Formula; Space group; Functional; Remark; Calculated energy gap between occupied and unoccupied states [eV]
SnSi4; C2/m; r²SCAN; doubtful; 0.366